First-principles data

Calculations on epsilon-dititanium nitride (#136) (ε_biax = +2.4% in the (110) plane) with DFT (r2SCAN) yield a strain perpendicular to the (110) plane of -1.199 %. With DFT (r2SCAN), we obtain for As3PbPd4Sr2 (#115) (ε_biax = -2.25% in the (110) plane) a strain perpendicular to the (110) plane of 3.049 %. Calculations on AlCo3Nb2 (#123) (ε_biax = +1.5% in the (110) plane) with DFT (r2SCAN) yield a strain perpendicular to the (110) plane of -1.718 %. With DFT (PBEsol), we obtain for ErSiTi (#129) (ε_biax = +1.6% in the (110) plane) a strain perpendicular to the (110) plane of -0.803 %. With hybrid DFT (HSE06), we obtain for chalcopyrite zinc silicon diarsenide (ε_biax = -3.6% in the (110) plane) a strain perpendicular to the (110) plane of 2.428 %. Calculations on chalcopyrite copper aluminium disulphide (ε_biax = +2% in the (110) plane) with DFT (r2SCAN) yield a strain perpendicular to the (110) plane of -1.494 %. Calculations on Ga3SnSr2Zn4 (#115) (ε_biax = +1.2% in the (110) plane) with DFT (r2SCAN) yield a strain perpendicular to the (110) plane of -0.959 %. Calculations on Al2GaP2As (I4mm) (+0.5% biaxial strain in the (110) plane) with DFT (r2SCAN) yield a strain perpendicular to the (110) plane of -0.318 %.